Relaxed structures from a DFT study of these cases:
- N on O's site with added F near the interface of amorphous SiO2 on amorphous InGaZnO4 (model 2)
- N on O's site near the interface of amorphous SiO2 on amorphous InGaZnO4 (model 2)

They can include metastable forms and reference structures, such as a clean host or a free molecule. Learned potentials proposed many of the starting structures, and made any amorphous part.

A periodic cell (Ga20In20NO149Si35Zn20, charge +5), relaxed in r2SCAN:
245
Lattice="11 0 0 0 11 0 0 0 26.7144" pbc="T T T"
O 4.686 3.085 0.009
In 10.834 9.079 0.021
O 6.859 1.278 0.114
O 1.165 6.939 0.08
O 3.554 9.154 0.151
O 7.26 3.739 0.582
Zn 10.78 3.46 0.654
O 6.644 6.77 0.65
O 6.632 9.375 0.776
O 9.484 10.606 0.761
Zn 5.635 10.982 0.778
Zn 2.691 7.675 1.128
Ga 2.457 10.508 1.16
O 9.778 8.021 1.488
Zn 10.88 6.419 1.617
Zn 2.576 2.42 1.711
O 3.795 6.282 1.663
O 4.077 0.158 1.849
O 1.432 9.108 1.837
O 9.109 5.434 1.907
O 1.175 3.93 1.996
Zn 10.407 0.65 2.119
O 9.81 2.514 2.14
In 8.316 9.411 2.129
O 1.424 0.87 2.346
In 5.62 6.665 2.457
In 8.094 3.598 2.709
O 3.667 3.308 2.96
In 2.746 5.162 3.068
O 1.146 6.651 3.132
O 7.234 7.901 3.216
Ga 8.498 6.5 3.356
O 8.974 10.951 3.419
O 6.943 5.284 3.532
Ga 4.539 10.377 3.529
O 6.74 2.304 3.593
Ga 1.485 8.444 3.603
In 0.298 3.061 3.72
O 6.365 10.416 3.706
O 3.407 8.887 3.788
Zn 4.884 2.547 4.176
Zn 1.916 0.57 4.265
O 4.537 6.346 4.32
O 9.706 4.154 4.434
Ga 7.406 0.836 4.477
O 9.661 7.247 4.482
O 3.818 0.711 4.616
O 0.778 9.868 4.712
O 1.678 4.536 4.926
Zn 6.934 8.786 4.984
In 0.029 5.925 5.147
Zn 9.989 10.801 5.075
O 0.627 1.623 5.234
Ga 5.952 5.338 5.215
Ga 3.836 7.761 5.354
O 1.812 7.578 5.53
O 8.811 1.299 5.704
O 4.714 3.957 5.697
O 5.132 9.124 5.902
O 8.468 9.622 5.947
O 6.776 6.892 6.075
O 6.257 1.15 6.203
O 7.274 4.356 6.226
Ga 2.938 4.103 6.272
In 9.163 3.304 6.356
Ga 1.385 9.154 6.351
In 4.467 0.134 6.564
O 2.856 2.335 6.841
O 9.772 5.457 6.864
O 4.092 6.848 6.988
O 0.059 0.036 7.2
Ga 1.074 1.893 7.183
Zn 6.182 2.992 7.165
Ga 7.971 5.919 7.173
O 2.718 9.989 7.222
Zn 7.827 0.689 7.418
Zn 5.712 7.843 7.455
O 10.841 3.135 7.585
Ga 8.613 8.955 7.579
O 2.176 4.965 7.773
O 10.967 9.034 7.785
O 8.026 2.491 8.144
N 10.825 10.281 8.144
Zn 0.227 4.882 8.261
Ga 3.119 6.387 8.439
O 8.226 7.444 8.358
O 4.543 0.54 8.621
Zn 3.355 2.32 8.8
O 5.258 3.252 8.823
O 8.174 10.278 8.773
O 7.305 5.266 8.886
O 1.587 1.392 8.964
O 5.386 8.68 9.091
In 3.536 9.692 9.183
O 10.563 6.309 9.347
O 2.219 7.758 9.327
Ga 5.746 4.749 9.782
O 4.329 6.001 9.796
Ga 8.58 2.712 9.886
Ga 8.758 5.989 9.866
O 9.921 1.477 10.113
Zn 9.575 10.613 10.226
Ga 0.635 7.446 10.259
In 5.351 1.41 10.392
Ga 0.655 2.008 10.418
In 6.891 8.888 10.499
O 9.168 4.304 10.623
O 3.698 2.6 10.743
O 10.987 9.148 10.746
O 1.075 3.773 10.855
O 3.302 10.56 11.003
O 7.266 2.068 11.084
O 8.196 7.162 11.181
Ga 4.077 6.904 11.434
O 5.9 10.632 11.369
O 6.056 4.849 11.595
Ga 2.757 3.804 11.676
O 8.47 9.811 11.658
Zn 10.629 4.659 11.892
In 1.495 10.168 11.854
O 0.187 6.633 11.976
O 5.587 7.873 12.004
O 0.844 1.134 12.056
O 2.912 8.193 12.167
O 3.13 5.561 12.279
In 9.694 8.244 12.44
Zn 6.936 3.414 12.586
In 7.382 0.386 12.68
In 6.944 6.345 12.837
In 4.382 9.728 12.765
Zn 1.621 7.122 13.239
O 2.65 3.322 13.432
O 6.093 1.996 13.548
O 0.471 8.907 13.509
O 10.455 3.681 13.629
O 8.069 4.671 13.578
O 9.042 0.714 13.785
O 2.497 10.457 13.792
In 0.921 2.144 13.871
O 8.488 7.368 13.922
O 5.703 10.596 14.138
In 3.493 4.983 14.336
O 5.326 6.138 14.32
Si 9.213 4.125 14.626
Si 1.246 9.859 14.628
Si 5.582 1.095 14.821
O 0.208 0.066 14.971
O 2.203 6.539 15.047
Si 9.554 10.976 15.106
O 9.03 9.457 15.163
O 4.087 1.461 15.291
O 8.49 2.936 15.422
Si 8.295 8.05 15.405
Si 5.378 7.136 15.639
O 6.691 8.048 15.623
O 4.125 8.169 15.578
O 1.591 2.486 15.722
O 9.793 5.13 15.761
O 1.618 8.992 15.91
O 6.604 1.243 16.064
Si 2.633 7.749 16.108
Si 3.101 2.379 16.183
O 3.871 3.927 16.174
O 9.157 0.665 16.491
Si 8.046 1.835 16.516
O 8.929 7.329 16.674
O 5.175 6.123 16.88
Si 9.374 5.851 17.17
Si 4.677 4.688 17.445
O 3.087 1.921 17.703
O 2.674 7.425 17.661
O 5.913 3.789 17.875
O 8.158 5.077 17.895
O 8.07 2.424 18.001
O 10.548 6.051 18.244
O 0.674 0.75 18.42
Si 7.404 3.791 18.525
O 3.629 4.832 18.631
Si 1.939 1.735 18.822
Si 2.597 7.866 19.234
O 1.327 3.155 19.29
O 9.794 9.736 19.275
O 2.996 9.409 19.477
Si 10.799 -0.001 19.578
O 1.119 7.505 19.742
Si 10.862 6.503 19.78
O 2.817 1.042 19.993
O 7.38 3.764 20.129
O 3.619 6.982 20.098
Si 3.787 5.389 20.158
O 9.891 1.086 20.398
O 9.686 7.382 20.483
Si 2.507 10.553 20.526
O 0.152 5.136 20.619
Si 9.252 8.935 20.621
O 0.911 10.421 20.617
Si 1.251 3.943 20.699
O 5.266 5.155 20.674
O 2.683 4.627 21.048
O 7.657 8.979 20.981
Si 6.494 4.385 21.331
Si 9.343 0.529 21.822
O 0.969 2.81 21.833
O 7.722 0.478 21.949
O 9.768 9.918 21.876
O 3.119 10.462 21.998
O 7.374 5.458 22.127
Si 7.181 9.946 22.214
O 5.88 3.238 22.295
O 5.589 9.821 22.312
O 9.983 1.455 22.996
Si 4.353 10.581 22.992
Si 0.417 2.188 23.192
O 4.851 1.061 23.402
Si 8.224 5.808 23.429
O 8.864 7.303 23.367
O 9.542 4.843 23.451
Si 5.282 2.589 23.615
O 7.749 9.616 23.726
O 1.302 1.119 24.084
O 3.912 3.3 24.213
O 0.456 3.388 24.29
Si 8.831 8.585 24.338
O 0.832 5.951 24.38
O 3.837 9.889 24.37
Si 10.713 4.785 24.519
O 6.408 2.77 24.799
O 7.383 5.572 24.774
O 10.249 9.166 24.808
O 3.015 7.358 24.995
O 5.484 8.165 25.387
Si 3.94 8.645 25.354
Si 1.944 6.26 25.497
Si 1.099 1.233 25.681
Si 3.406 3.437 25.724
O 8.149 8.063 25.777
O 2.685 4.863 25.968
O 10.164 4.803 26.089
O 10.658 1.79 26.244
O 2.317 2.265 26.308
Si 6.286 2.781 26.408
Si 6.678 8.116 26.439
O 1.362 10.792 26.405
Zn 8.81 1.053 26.457
In 8.202 5.524 26.608

A periodic cell (Ga20In20NO149Si35Zn20, charge +5), relaxed in HSE06:
245
Lattice="11 0 0 0 11 0 0 0 26.7144" pbc="T T T"
O 6.84 1.27 0.078
O 1.177 6.931 0.056
O 3.533 9.155 0.108
O 7.252 3.721 0.574
Zn 10.777 3.462 0.662
O 6.663 6.767 0.653
O 9.476 10.615 0.734
Zn 5.619 10.96 0.735
O 6.628 9.361 0.766
Zn 2.693 7.673 1.099
Ga 2.444 10.503 1.155
O 9.782 8.04 1.414
Zn 10.883 6.465 1.618
Zn 2.572 2.42 1.724
O 3.805 6.304 1.691
O 4.076 0.132 1.835
O 1.449 9.1 1.841
O 9.104 5.439 1.897
O 1.175 3.921 2.011
Zn 10.394 0.661 2.097
In 8.327 9.397 2.091
O 9.811 2.527 2.161
O 1.429 0.865 2.335
In 5.633 6.663 2.459
In 8.093 3.6 2.705
O 3.671 3.325 2.957
In 2.741 5.164 3.053
O 1.169 6.662 3.117
O 7.245 7.904 3.199
Ga 8.491 6.491 3.35
O 8.96 10.928 3.385
O 6.951 5.286 3.535
Ga 4.536 10.4 3.528
O 6.748 2.318 3.599
Ga 1.521 8.45 3.606
In 0.291 3.08 3.728
O 6.354 10.427 3.733
O 3.424 8.908 3.81
Zn 4.883 2.571 4.187
Zn 1.911 0.588 4.265
O 4.574 6.374 4.327
O 9.706 4.166 4.437
O 9.697 7.248 4.413
Ga 7.405 0.843 4.47
O 3.821 0.716 4.634
O 0.788 9.878 4.71
O 1.687 4.577 4.922
Zn 6.938 8.79 4.975
Zn 9.95 10.721 5.042
In 0.03 5.936 5.127
O 0.662 1.679 5.231
Ga 5.966 5.352 5.224
Ga 3.857 7.771 5.363
O 1.832 7.603 5.518
O 8.823 1.288 5.68
O 4.718 3.989 5.701
O 5.156 9.122 5.924
O 8.49 9.583 5.946
O 6.79 6.888 6.086
O 6.264 1.16 6.215
O 7.288 4.361 6.239
In 9.159 3.303 6.339
Ga 2.94 4.143 6.272
Ga 1.42 9.177 6.338
In 4.5 0.118 6.568
O 9.783 5.498 6.837
O 2.855 2.39 6.858
O 4.089 6.867 7.005
O 0.154 0.038 7.202
Ga 1.079 1.951 7.184
Zn 6.195 3.003 7.185
Ga 7.984 5.926 7.184
O 2.759 9.972 7.232
Zn 7.853 0.709 7.406
Zn 5.717 7.84 7.47
O 10.821 3.168 7.564
Ga 8.617 8.963 7.595
O 2.17 5.007 7.766
O 0 9.065 7.778
O 8.046 2.501 8.149
N 10.871 10.293 8.12
Zn 0.217 4.927 8.221
O 8.225 7.452 8.363
Ga 3.123 6.403 8.458
O 4.546 0.545 8.626
Zn 3.36 2.323 8.813
O 8.206 10.305 8.751
O 5.278 3.257 8.85
O 7.311 5.279 8.895
O 1.575 1.457 8.969
O 5.4 8.693 9.107
In 3.556 9.695 9.192
O 10.551 6.315 9.366
O 2.22 7.754 9.362
Ga 5.757 4.761 9.798
O 4.338 6.01 9.809
Ga 8.59 2.711 9.895
Ga 8.754 5.989 9.888
O 9.927 1.481 10.143
Zn 9.553 10.619 10.234
Ga 0.627 7.451 10.274
In 5.373 1.421 10.38
Ga 0.658 2.016 10.445
In 6.863 8.872 10.542
O 9.166 4.304 10.636
O 3.721 2.59 10.765
O 10.977 9.153 10.764
O 1.09 3.762 10.915
O 3.263 10.519 11.007
O 7.271 2.058 11.089
O 8.186 7.157 11.201
O 5.875 10.638 11.374
Ga 4.074 6.894 11.457
O 6.078 4.852 11.606
Ga 2.779 3.783 11.709
O 8.444 9.8 11.656
Zn 10.628 4.657 11.908
In 1.469 10.174 11.873
O 0.177 6.644 11.988
O 5.583 7.863 12.021
O 0.851 1.139 12.082
O 2.923 8.176 12.204
O 3.16 5.537 12.297
In 9.677 8.243 12.445
Zn 6.94 3.407 12.597
In 7.355 0.37 12.69
In 4.355 9.731 12.763
In 6.939 6.339 12.862
Zn 1.605 7.137 13.257
O 2.658 3.33 13.469
O 0.45 8.912 13.516
O 6.106 1.981 13.562
O 10.442 3.661 13.646
O 8.066 4.667 13.607
O 9 0.648 13.81
O 2.476 10.447 13.797
In 0.931 2.159 13.886
O 8.465 7.391 13.931
O 5.671 10.592 14.131
O 5.327 6.143 14.346
In 3.493 4.997 14.356
Si 9.205 4.103 14.645
Si 1.228 9.856 14.637
Si 5.578 1.083 14.826
O 0.193 0.059 14.982
O 2.205 6.542 15.057
Si 9.544 10.95 15.134
O 9.053 9.427 15.235
O 4.093 1.471 15.299
O 8.477 2.917 15.435
Si 8.287 8.037 15.432
O 4.122 8.165 15.603
O 1.598 2.467 15.735
Si 5.376 7.139 15.664
O 6.685 8.052 15.653
O 9.798 5.096 15.781
O 1.611 8.985 15.911
O 6.601 1.21 16.067
Si 2.629 7.749 16.119
Si 3.107 2.383 16.191
O 3.866 3.934 16.185
O 9.153 0.658 16.509
Si 8.033 1.813 16.526
O 8.904 7.281 16.683
O 5.171 6.122 16.899
Si 9.378 5.819 17.184
Si 4.676 4.687 17.456
O 3.1 1.931 17.71
O 2.661 7.424 17.669
O 5.914 3.791 17.872
O 8.18 5.04 17.923
O 8.042 2.396 18.011
O 10.558 6.045 18.242
O 0.692 0.753 18.412
Si 7.396 3.769 18.535
O 3.636 4.83 18.645
Si 1.95 1.736 18.824
Si 2.597 7.861 19.24
O 9.811 9.739 19.244
O 1.335 3.149 19.3
O 2.997 9.402 19.478
Si 10.81 0 19.559
Si 10.865 6.499 19.776
O 1.125 7.492 19.751
O 2.828 1.035 19.986
O 7.357 3.744 20.136
O 3.624 6.983 20.101
Si 3.785 5.392 20.169
O 9.897 1.085 20.37
O 9.688 7.388 20.457
Si 2.509 10.55 20.518
O 0.146 5.131 20.614
Si 9.255 8.941 20.58
O 0.915 10.424 20.604
Si 1.249 3.945 20.702
O 5.256 5.155 20.695
O 7.658 8.989 20.922
O 2.673 4.638 21.052
Si 6.478 4.367 21.337
Si 9.343 0.528 21.786
O 0.967 2.818 21.84
O 9.761 9.92 21.837
O 7.724 0.48 21.904
O 3.114 10.465 21.99
O 7.359 5.427 22.141
O 5.59 9.835 22.244
Si 7.182 9.95 22.156
O 5.858 3.214 22.284
O 9.977 1.446 22.966
Si 4.364 10.569 22.963
Si 0.403 2.183 23.184
O 8.838 7.297 23.345
O 4.861 1.039 23.408
Si 8.211 5.802 23.431
O 9.529 4.846 23.458
Si 5.272 2.572 23.607
O 7.735 9.614 23.669
O 1.28 1.117 24.082
O 3.9 3.274 24.201
O 0.423 3.372 24.29
Si 8.804 8.585 24.302
O 3.867 9.853 24.329
O 0.828 5.928 24.372
Si 10.7 4.776 24.521
O 6.398 2.777 24.785
O 7.384 5.58 24.783
O 10.22 9.168 24.768
O 3.01 7.343 24.96
Si 3.934 8.624 25.327
O 5.468 8.128 25.396
Si 1.944 6.248 25.476
Si 1.088 1.243 25.677
Si 3.402 3.428 25.71
O 8.126 8.088 25.742
O 2.696 4.859 25.948
O 10.153 4.798 26.087
O 10.651 1.792 26.248
O 2.309 2.268 26.298
Zn 8.793 1.036 26.405
Si 6.275 2.775 26.392
Si 6.674 8.102 26.43
O 1.347 10.799 26.4
In 8.193 5.5 26.609
O 4.679 3.079 26.706
In 10.818 9.106 26.68

A periodic cell (Ga20In20O150Si35Zn20), relaxed in r2SCAN:
245
Lattice="11 0 0 0 11 0 0 0 26.7144" pbc="T T T"
In 8.461 5.825 0.053
O 3.607 9.058 0.108
Zn 9.059 1.19 0.215
O 7.028 1.481 0.169
Zn 10.806 3.523 0.514
O 7.28 3.984 0.487
O 6.765 6.948 0.693
O 6.837 9.518 0.862
Zn 5.931 0.191 0.981
Ga 2.604 10.507 1.024
O 9.782 10.566 0.956
Zn 2.707 7.536 1.13
O 9.764 7.82 1.177
O 4.015 6.239 1.595
Zn 2.49 2.531 1.671
O 1.502 9.167 1.717
O 4.24 0.131 1.766
O 9.609 2.454 1.788
O 1.126 4.032 1.881
O 1.644 0.856 2.035
O 9.128 5.341 2.028
In 8.555 9.248 2.211
Zn 10.75 6.598 2.256
Zn 10.592 0.716 2.406
In 7.897 3.481 2.536
In 5.746 6.735 2.528
O 1.552 6.815 2.816
O 3.658 3.32 2.912
In 2.898 5.216 3.075
O 6.611 2.096 3.401
O 7.507 7.718 3.39
Ga 1.758 8.56 3.52
Ga 4.586 10.394 3.455
O 8.986 10.831 3.54
In 0.029 3.565 3.582
O 6.79 5.134 3.578
O 3.663 8.818 3.626
O 6.382 10.299 3.748
Ga 8.519 6.027 3.756
Zn 1.947 0.771 4.028
O 0.263 1.65 4.23
Zn 4.829 2.489 4.163
O 10.094 6.844 4.233
O 9.184 4.102 4.341
O 4.498 6.307 4.332
Ga 7.407 0.748 4.408
O 1.018 10.003 4.447
O 3.805 0.705 4.562
O 1.536 4.618 4.857
Zn 6.965 8.742 5.043
Zn 10.144 0.16 5.126
Ga 5.786 5.239 5.286
O 1.958 7.755 5.367
Ga 3.858 7.759 5.378
O 8.677 1.37 5.656
O 4.499 3.851 5.692
In 0.352 6.266 5.778
O 6.763 6.789 6.037
O 5.154 9.043 5.954
O 6.175 1.116 6.172
Ga 2.689 3.967 6.225
O 8.208 9.691 6.234
O 7.089 4.269 6.338
Ga 1.281 9.55 6.264
In 9.04 3.282 6.369
In 4.456 0.039 6.523
O 0.181 0.017 6.772
O 2.512 2.267 6.923
O 9.649 5.367 6.939
O 4.149 6.733 6.988
O 0.173 8.181 6.951
Zn 6.104 2.824 7.238
O 2.804 9.919 7.192
Zn 7.796 0.489 7.317
Ga 7.823 5.837 7.26
Ga 0.857 1.52 7.525
O 1.854 5.179 7.53
Zn 5.732 7.818 7.501
O 10.749 2.973 7.594
Ga 8.707 8.915 7.77
O 7.942 2.297 8.171
O 10.547 8.692 8.159
Zn 0.07 4.678 8.418
Ga 3.028 6.389 8.352
O 8.013 7.377 8.419
O 4.509 0.535 8.626
Zn 3.278 2.218 8.803
O 5.133 3.198 8.847
O 7.196 5.137 8.967
O 8.099 10.171 9.005
O 1.552 1.192 9.217
O 5.266 8.588 9.168
In 3.472 9.704 9.179
O 2.188 7.783 9.277
O 10.507 6.155 9.556
Ga 0.383 7.747 9.603
Ga 5.594 4.694 9.817
O 4.123 5.891 9.798
Ga 8.511 2.599 9.882
Ga 8.636 5.906 9.922
O 9.876 1.403 10.217
Zn 9.501 10.548 10.345
In 5.281 1.36 10.419
In 6.853 8.881 10.48
Ga 0.601 1.899 10.609
O 9.065 4.195 10.655
O 3.613 2.565 10.787
O 10.885 9.092 10.785
O 0.979 3.687 10.953
O 7.216 2.004 11.135
O 3.284 10.524 11.063
O 8.075 7.093 11.222
Ga 3.905 6.942 11.357
O 5.87 10.599 11.429
O 5.935 4.793 11.645
Ga 2.693 3.797 11.703
O 8.427 9.725 11.818
Zn 10.503 4.611 11.942
In 1.469 10.039 11.869
O 5.443 7.836 12.019
O 0.784 1.008 12.215
O 2.772 8.171 12.226
O 3.051 5.563 12.298
O 10.863 6.412 12.459
In 9.637 8.089 12.462
Zn 6.936 3.392 12.556
In 7.369 0.346 12.707
In 6.821 6.335 12.835
In 4.352 9.697 12.785
Zn 1.478 7.022 13.2
O 2.615 3.324 13.487
O 0.382 8.929 13.547
O 6.142 2.001 13.64
O 8.025 4.669 13.61
O 10.355 3.525 13.712
O 8.957 0.748 13.914
O 2.47 10.418 13.88
In 0.911 2.111 13.953
O 8.273 7.438 13.987
O 5.675 10.583 14.202
In 3.474 5.019 14.319
O 5.306 6.173 14.426
Si 9.152 4.102 14.654
Si 1.185 9.837 14.653
Si 5.596 1.08 14.861
O 0.171 0.055 15.069
O 2.165 6.513 15.1
Si 9.518 10.992 15.191
O 4.101 1.489 15.314
O 8.963 9.491 15.324
Si 8.188 8.096 15.462
O 8.37 3.025 15.566
O 4.055 8.195 15.64
Si 5.328 7.192 15.716
O 1.609 2.498 15.808
O 9.796 5.134 15.753
O 6.605 8.144 15.81
O 1.52 8.959 15.957
Si 2.56 7.737 16.118
O 6.574 1.208 16.16
Si 3.136 2.416 16.2
O 3.896 3.965 16.208
O 9.163 0.732 16.577
Si 8 1.847 16.595
O 8.861 7.321 16.691
O 5.156 6.187 16.979
Si 9.391 5.87 17.142
Si 4.682 4.728 17.475
O 3.181 1.953 17.729
O 2.633 7.423 17.686
O 5.934 3.86 17.932
O 8.236 5.066 17.931
O 8.009 2.409 18.105
O 10.59 6.129 18.192
O 0.753 0.781 18.401
Si 7.426 3.831 18.573
O 3.649 4.846 18.682
Si 2.006 1.775 18.814
Si 2.602 7.901 19.235
O 9.857 9.768 19.23
O 1.388 3.2 19.255
Si 10.854 0.035 19.543
O 3.018 9.445 19.46
Si 10.875 6.549 19.739
O 1.131 7.555 19.781
O 2.861 1.081 20.005
O 3.635 7.032 20.105
O 7.433 3.904 20.175
Si 3.809 5.439 20.19
O 9.941 1.132 20.331
O 9.688 7.422 20.431
O 0.159 5.165 20.548
Si 2.55 10.587 20.527
Si 9.283 8.986 20.58
O 0.954 10.461 20.6
Si 1.27 3.985 20.667
O 5.282 5.233 20.734
O 7.689 9.049 20.923
O 2.68 4.692 21.061
Si 6.53 4.478 21.39
O 7.76 0.55 21.829
Si 9.384 0.595 21.764
O 0.972 2.836 21.758
O 9.808 9.981 21.809
O 3.172 10.468 21.983
O 5.933 3.253 22.246
Si 7.23 10.026 22.168
O 7.347 5.539 22.253
O 5.639 9.887 22.251
O 10.018 1.514 22.926
Si 4.409 10.62 22.987
Si 0.448 2.253 23.158
O 4.895 1.114 23.339
O 9.649 5.029 23.347
O 8.861 7.454 23.328
Si 8.3 5.933 23.494
Si 5.348 2.632 23.594
O 7.83 9.763 23.659
O 1.387 1.209 23.98
O 3.998 3.384 24.14
O 0.473 3.482 24.189
O 0.996 6.007 24.189
Si 8.896 8.73 24.328
Si 10.813 4.918 24.437
O 3.928 9.937 24.355
O 6.497 2.804 24.736
O 3.278 7.359 24.747
O 10.329 9.264 24.767
O 7.607 5.682 24.899
Si 2.1 6.387 25.311
Si 4.061 8.666 25.327
O 5.642 8.337 25.39
Si 1.244 1.262 25.608
Si 3.496 3.536 25.667
O 8.207 8.248 25.74
O 2.78 4.971 25.852
O 10.285 4.944 25.988
O 10.824 1.824 26.156
O 2.426 2.357 26.181
O 1.582 10.796 26.191
Si 6.402 2.928 26.355
O 1.336 7.18 26.492
Si 6.788 8.291 26.5
O 4.79 3.199 26.631
In 0.034 9.06 26.695

A periodic cell (FGa20In20NO149Si35Zn20, charge +6), relaxed in r2SCAN:
246
Lattice="11 0 0 0 11 0 0 0 26.7144" pbc="T T T"
O 6.942 1.343 0.053
In 8.443 5.786 0.142
O 3.429 8.935 0.146
O 7.276 3.832 0.478
Zn 10.746 3.435 0.649
O 6.63 6.801 0.605
Zn 5.75 0.066 0.81
O 6.653 9.392 0.798
O 9.565 10.411 0.781
O 9.614 7.662 1.129
Ga 2.451 10.385 1.088
Zn 2.555 7.45 1.208
O 3.83 6.11 1.644
Zn 2.47 2.377 1.657
O 4.105 0.015 1.751
O 1.325 9.081 1.835
O 1.133 3.898 2.007
Zn 10.471 0.538 2.092
In 8.372 9.161 2.117
O 1.466 0.774 2.25
O 9.762 2.415 2.164
O 9.042 5.23 2.169
Zn 10.615 6.516 2.298
In 5.644 6.489 2.408
In 7.882 3.335 2.465
O 1.405 6.707 2.95
O 3.565 3.123 3.013
In 2.773 5.053 3.095
O 7.308 7.613 3.173
O 6.746 4.906 3.435
Ga 4.519 10.188 3.395
O 9.049 10.726 3.429
O 6.767 1.908 3.493
Ga 1.557 8.468 3.628
O 6.328 10.129 3.637
In 0.104 3.223 3.689
O 3.457 8.702 3.77
Ga 8.35 6.093 3.854
Zn 4.939 2.278 4.016
Zn 2.013 0.729 4.19
O 9.92 7.046 4.205
O 4.499 6.164 4.399
O 3.901 0.523 4.526
Ga 7.449 0.457 4.53
O 9.686 4.345 4.698
O 0.918 9.941 4.693
Zn 10.251 0.108 4.939
Zn 6.725 8.495 4.861
O 0.526 1.672 5.002
O 1.664 4.559 4.987
Ga 5.901 5.047 5.129
Ga 3.74 7.56 5.435
In 0.05 5.952 5.534
O 7.203 6.532 5.518
O 4.735 3.62 5.589
O 1.728 7.601 5.558
O 8.834 1.254 5.682
O 7.897 9.773 5.803
O 5.103 8.809 5.986
Ga 2.941 3.737 6.097
O 6.262 0.991 6.209
O 7.208 4.202 6.296
In 9.151 3.231 6.421
Ga 1.378 9.296 6.388
In 4.491 10.957 6.513
O 2.737 1.913 6.558
O 10.047 8.447 6.912
Zn 6.146 2.786 7.104
O 3.906 6.72 7.149
F 0.212 10.949 7.072
O 9.691 5.498 7.225
Ga 7.808 5.816 7.244
Ga 1.029 1.666 7.259
O 2.837 9.901 7.253
Zn 7.891 0.595 7.371
Ga 8.175 8.948 7.354
O 10.899 3.058 7.561
Zn 5.422 7.749 7.739
O 2.741 4.221 7.867
O 7.39 7.498 8.031
O 8.059 2.381 8.142
N 10.509 8.278 8.077
O 0.715 8.553 8.137
Zn 3.409 2.384 8.505
Ga 2.928 5.952 8.516
O 4.513 0.599 8.611
Zn 10.931 4.646 8.666
O 8.265 10.177 8.73
O 5.271 3.025 8.766
O 7.04 5.12 8.873
O 1.747 1.415 9.036
O 1.112 6.096 9.064
O 5.313 8.904 9.218
In 3.468 9.882 9.294
Ga 8.645 2.576 9.86
Ga 5.428 4.487 9.903
O 4.228 5.883 9.867
O 2.717 7.972 9.938
O 10.032 1.391 10.042
Zn 9.669 10.502 10.111
O 9.438 4.32 10.294
Ga 8.025 5.559 10.329
Ga 0.956 7.486 10.277
In 5.243 1.409 10.459
Ga 0.742 1.958 10.464
In 6.902 8.96 10.496
O 0.115 9.159 10.735
O 1.161 3.738 10.863
O 4.32 3.242 11.024
O 7.333 2.137 11.1
O 8.224 7.193 11.11
O 3.388 10.868 11.147
Ga 3.904 7.203 11.286
O 6.544 4.968 11.424
O 5.96 10.711 11.451
O 8.531 9.848 11.619
Ga 2.819 4.03 11.682
Zn 10.746 4.703 11.887
O 0.223 6.673 11.881
In 1.586 10.195 11.95
O 5.554 7.919 11.959
O 0.832 1.141 12.109
O 3.07 5.806 12.314
In 9.745 8.264 12.349
O 2.957 8.441 12.482
Zn 7.001 3.474 12.644
In 7.472 0.464 12.666
In 6.865 6.521 12.943
In 4.43 9.889 12.904
Zn 1.624 7.224 13.3
O 2.615 3.467 13.409
O 8.129 4.821 13.541
O 6.141 2.082 13.556
O 10.478 3.756 13.602
O 0.445 8.973 13.57
O 9.064 0.862 13.816
In 0.964 2.184 13.887
O 8.486 7.529 13.885
O 2.44 10.648 13.92
O 5.772 10.706 14.238
In 3.431 5.093 14.381
O 5.301 6.185 14.386
Si 9.25 4.245 14.606
Si 1.208 9.95 14.697
Si 5.633 1.226 14.859
O 0.17 0.147 15.053
O 2.156 6.614 15.123
Si 9.524 0.108 15.151
O 8.921 9.625 15.204
O 4.123 1.597 15.287
O 8.493 3.088 15.416
Si 8.286 8.175 15.39
O 6.681 8.09 15.609
O 4.103 8.237 15.637
O 1.624 2.605 15.723
O 9.835 5.25 15.735
Si 5.354 7.207 15.697
O 1.591 9.069 15.97
O 6.612 1.434 16.122
Si 3.129 2.475 16.205
O 3.876 4.028 16.219
Si 2.603 7.829 16.167
O 9.155 0.828 16.529
Si 8.065 2.011 16.549
O 8.971 7.454 16.632
O 5.163 6.223 16.956
Si 9.395 5.973 17.138
Si 4.668 4.781 17.502
O 3.089 1.971 17.713
O 2.646 7.491 17.719
O 5.92 3.907 17.936
O 8.152 5.242 17.867
O 8.12 2.613 18.028
O 10.574 6.137 18.213
O 0.679 0.794 18.404
Si 7.423 3.965 18.552
O 3.608 4.9 18.68
Si 1.934 1.79 18.826
O 9.786 9.779 19.212
O 1.308 3.199 19.296
Si 2.557 7.922 19.288
Si 10.761 0.062 19.533
O 2.946 9.468 19.529
Si 10.834 6.549 19.768
O 1.077 7.571 19.799
O 2.79 1.095 20.015
O 7.416 3.968 20.159
Si 3.748 5.445 20.213
O 3.568 7.04 20.166
O 9.825 1.137 20.33
O 9.619 7.417 20.423
Si 9.203 8.972 20.535
O 0.107 5.175 20.597
O 0.854 10.511 20.625
Si 2.469 10.618 20.572
Si 1.208 3.982 20.711
O 5.225 5.225 20.738
O 7.614 9.038 20.906
O 2.631 4.674 21.078
Si 6.446 4.424 21.374
Si 9.277 0.592 21.757
O 0.907 2.847 21.834
O 9.732 9.965 21.792
O 7.657 0.52 21.851
O 3.059 10.518 22.044
Si 7.108 9.995 22.14
O 5.818 3.174 22.19
O 7.227 5.429 22.341
O 5.526 9.826 22.287
O 9.928 1.468 22.947
Si 4.31 10.579 23.036
Si 0.367 2.188 23.186
O 8.796 7.344 23.329
O 4.865 1.039 23.439
O 9.525 4.869 23.459
Si 8.221 5.833 23.516
Si 5.264 2.586 23.565
O 7.75 9.697 23.623
O 1.255 1.105 24.047
O 3.899 3.298 24.158
O 0.373 3.345 24.315
O 0.839 5.897 24.279
Si 8.781 8.643 24.288
O 3.789 9.89 24.405
Si 10.7 4.776 24.537
O 6.434 2.834 24.694
O 3.089 7.287 24.771
O 10.206 9.208 24.753
O 7.559 5.655 24.974
Si 3.888 8.584 25.33
Si 1.976 6.272 25.358
O 5.461 8.214 25.363
Si 1.115 1.189 25.659
Si 3.413 3.443 25.682
O 8.072 8.181 25.701
O 2.684 4.871 25.906
O 10.195 4.804 26.109
O 10.681 1.715 26.29
O 2.324 2.26 26.261
Si 6.338 2.847 26.304
O 1.407 10.73 26.314
Si 6.634 8.162 26.427
Zn 8.877 0.891 26.488
O 4.726 3.09 26.644
O 1.21 7.055 26.575
In 10.924 8.873 26.643
